Calculated properties

Crystal, System, Theory, Remark, Result
amorphous In-Ga-Zn oxide (In:Ga:Zn = 1:1:4), "O atom (of a hydroxyl; neighbours Zn at 2.03 Å (which has 5 O), Zn at 2.06 Å (4 O), In at 2.33 Å (6 O); H at 0.997 Å; 1.0 Å from the defect) at interstitial H (charge +1; as a hydroxyl; nearest metals Zn at 2.4 Å, In at 2.5 Å, Zn at 2.5 Å, In at 2.6 Å and Zn at 2.7 Å)", r2SCAN ΔSCF, "a learned potential made the glass; includes a lasting rearrangement of the glass; without the cell's charged background, about 0.2 eV higher per unit of positive charge", core-level O 1s binding-energy shift (relative to its element's mean in the defect-free film) 0.63 eV
amorphous In-Zn oxide (In:Zn = 1:3), "In atom (bonded to 4 O; 3.94 Å from the defect) at an O vacancy holding one H (charge +1; as H on metal; the missing O was bonded to 1 In and 3 Zn; nearest metals Zn at 1.8 Å, Zn at 2.0 Å, In at 2.4 Å, Zn at 2.5 Å and Zn at 3.0 Å)", HSE06 on r2SCAN geometries, "such values missed their lab check, which had only other elements; a learned potential made the glass", quadrupole coupling C_Q of ¹¹⁵In -198 MHz
"InGaZnO₄ (amorphous, quench rate = 270 K/ps)", "Ga atom (with a share of the trapped electrons; neighbours O at 1.85 and 1.87 Å; H at 1.68 Å; nearest metal In at 2.62 Å; 1.59 Å from the defect) at an O vacancy with one H 2.7 Å away (charge -1; as H on metal; the missing O was bonded to 1 In, 1 Ga and 1 Zn; the metals nearest to the vacant site are In at 1.3 Å, Ga at 1.6 Å, Zn at 2.7 Å, In at 3.1 Å and Ga at 3.4 Å)", r2SCAN ΔSCF, "not checked against measurements; a learned potential made the glass; metals trap two of the electrons, and in HSE06 such forms are almost never as stable as charge +1; without the cell's charged background, about 0.2 eV higher per unit of positive charge", core-level Ga 2p binding-energy shift (relative to its element's mean in the defect-free film) -0.25 eV
the reaction HCOOH* → HCO* + OH* on Ir(111) precovered with 1.9 hfac per nm², "1.61 nm² cell, hfac: hexafluoroacetylacetonate", rev-vdW-DF2, this method missed its lab check on clean surfaces' barriers, activation barrier from the adsorbed reactant 0.48 eV